r2SCAN+rVV10 gives FeGeO3 (space group Pmma) (remark: without LO-TO splitting) a highest phonon wavenumber at q = 0 (without LO–TO splitting) of 796 cm⁻¹. r2SCAN meta-GGA gives GaB2P3 (space group #156) (-1.6% equibiaxial strain in (0001)) an E_strain of 7.342 meV/atom and a mean biaxial stress (tension positive) of -5.174 GPa. PET-MAD-S 1.6 (machine-learned potential) predicts that K2SrMgP2 (space group #115) has a volume per atom of 30.3 Å³/atom. vdW-DF2 gives Ge2BiInTe5 (space group #8) a formation energy from the elements of -0.14 eV atom⁻¹. r2SCAN+D3(BJ) gives KZn2BO3Br2 (space group #155) an effective mass of electrons of 0.44 m_e. DD-RSH-CAM predicts that half-Heusler NbFeBi has a calculated lowest direct band-gap energy E_dir of 1.592 eV. r2SCAN0 gives ordered Sr0.5Ca0.5In2O4 (space group #216) a calculated lowest direct band-gap energy E_dir of 4.454 eV. DFT (PBEsol) gives Cu2CdGeSe2S2 (space group P1) a volume per atom of 21.0 Å³/atom. optB88-vdW predicts that SnPt2S2Se4 (space group Cm) has a formation energy from the elements of -0.42 eV atom⁻¹. TM predicts that MgIn3O (space group #221) has a volume per atom of 21.6 Å³/atom. TPSS gives Y2ZrAs3 (space group #139) a DOS within ~0.2 eV of EF of 0.290 states/eV per atom. EAM (force field) gives L12 TiAl3 (space group Pm-3m) (+3% shear strain between [110] and [001]) a lowest Γ-point phonon frequency excluding acoustic modes (imaginary reported as negative) of 226.4 cm⁻¹. DFT-LDA gives rutile tin(IV) oxide (+3% equibiaxial strain in (100)) an E_strain of 17.34 meV/atom and a mean biaxial stress (tension positive) of 7.881 GPa. HSE06 hybrid DFT gives Mo4V2C3 (space group #157) a volume per atom of 11.7 Å³/atom. Experimentally, GaN (P63mc) has a thermal conductivity of 2.3 W/(cm K) (bulk), a thermal conductivity of 200 W/(m K) (single crystal, 1e+18 carriers per cm³, in the basal plane, 298 K, n-type, laser flash) and a thermal conductivity of 2 W/(cm K) (single crystal, 1e+18 carriers per cm³, along c, 298 K, n-type, laser flash). PET-MAD-S 1.6 (machine-learned potential) predicts that wurtzite gallium mononitride (space group #186) has an average lattice thermal conductivity at 300 K of 216.3 W/mK, a κph(300 K) perpendicular to the c axis of 215.6 W/mK, a lattice thermal conductivity κL along c at 300 K of 217.8 W/mK and a mean κ_lat of the monoisotopic crystal at T = 300 K of 294.4 W/mK. optB88-vdW predicts that ordered TaW0.5Mo0.5Se4 (space group #156) has a formation energy from the elements of -0.71 eV atom⁻¹. DFT (PBEsol) predicts that ZrTi2AlB (space group P4/mmm) has a lowest Γ-point phonon frequency excluding acoustic modes (imaginary reported as negative) of 172.1 cm⁻¹. HSEsol+SOC gives ZrNbRuC (space group #186) a volume per atom of 14.1 Å³/atom. SOGGA predicts that BaAgBr6 (space group #166) has a volume per atom of 29.7 Å³/atom. r2SCAN meta-GGA predicts that Ag2SrI4 (space group C2/m) (remark: without LO-TO splitting) has a highest phonon wavenumber at q = 0 (without LO–TO splitting) of 132 cm⁻¹. HSE06 hybrid DFT predicts that InGaBP3 (space group Imm2) (remark: doubtful: it includes the strain energy of another functional's geometry) has a formation energy from the elements of -0.14 eV atom⁻¹. DFT (PBEsol) predicts that Na2BaSnO4 (space group I-42m) has a formation energy from the elements of -1.92 eV atom⁻¹. HSE06 hybrid DFT predicts that MgZn2In2O6 (space group #160) (fixed CdZn2In2O6 cell) has an average nearest-neighbour interatomic distance of 2.044 Å and a Mg-site bond length averaged over the 4 nearest neighbours of 2.055 Å. r2SCAN meta-GGA gives Ta2Mo2C3 (space group #160) a ρ of 11.93 g/cm³, an average nearest-neighbour interatomic distance of 2.167 Å, an a-axis length of 3.064 Å, a cell length c of 30.28 Å and an average first-shell bond length around the Mo site of 2.176 Å.